Crystal & Symmetry & Case & Functional & Result & observed \\
\hline
Br1 I5 Ti2 & No. 38 & +3% biaxial strain in the (001) plane & HSE06+D3 & lattice parameter a 6.532 Å; lattice constant b 13.16 Å; c lattice constant 7.095 Å; density ρ 4.412 g/cm3; average nearest-neighbor distance 2.693 Å; shortest Br–neighbor distance in the first coordination shell 2.518 Å & - \\
Co1 Cu4 Pt5 & #123 & - & r2SCAN meta-GGA & lattice parameter a 2.738 Å; c lattice constant 17.96 Å; density ρ 15.89 g/cm3; average nearest-neighbor distance 2.634 Å & - \\
B2 Fe3 U1 & #191 & +1.5% (0001) biaxial strain & r2SCAN meta-GGA & lattice parameter a 5.147 Å; c lattice constant 2.782 Å; density ρ 11.11 g/cm3; average nearest-neighbor distance 2.160 Å; shortest B–neighbor distance in the first coordination shell 2.035 Å; longest B–X distance (X = first-shell neighbor) 2.035 Å & unstrained B2 Fe3 U1 (CeCo3B2 type, P6/mmm): a = 5.051, c = 2.997 Å \\
Cl6 K2 Na1 Y1 & #148 & -1.5% (0001) biaxial strain & HSE06 hybrid DFT & lattice parameter a 7.404 Å; c lattice constant 18.50 Å; density ρ 2.284 g/cm3; average nearest-neighbor distance 2.740 Å; shortest Na–neighbor distance in the first coordination shell 2.786 Å; longest Na–X distance (X = first-shell neighbor) 2.786 Å & - \\
Nb6Pt7 & R-3m & - & r2SCAN meta-GGA & lattice parameter a 5.219 Å; c lattice constant 27.54 Å; density ρ 14.75 g/cm3; average nearest-neighbor distance 2.680 Å & - \\
B5Al3PSb7 & Pmm2 & -0.8% uniaxial strain along [100] & r2SCAN meta-GGA & lattice parameter a 3.840 Å; lattice constant b 7.820 Å; c lattice constant 11.23 Å; density ρ 5.012 g/cm3; average nearest-neighbor distance 2.306 Å; shortest P–neighbor distance in the first coordination shell 2.031 Å & - \\
Mo1 Pd4 & #166 & - & r2SCAN meta-GGA & lattice parameter a 2.764 Å; c lattice constant 33.94 Å; density ρ 11.57 g/cm3; average nearest-neighbor distance 2.741 Å & - \\
Cr1 Rh2 Sn1 & #225 & - & GGA-PBEsol & lattice parameter a 6.208 Å; density ρ 10.45 g/cm3; average nearest-neighbor distance 2.688 Å & - \\